Calculated properties

Formula & Symmetry & System & Theory & Defect formation energy [eV] \\
\hline
TaNbC2 & R-3m & neutral O interstitial, 32-atom cell, from the pure elements & MACE-MPA-0 (machine-learned potential) & 2.2 \\